formula  symmetry  system  method  E_surf [J m-2]
YAg2Zn3  P6/mmm  (10-11) surface  DFT-r2SCAN  1.3
Ti₅TaC₃  C2/m  (021) facet  DFT-r2SCAN  2.8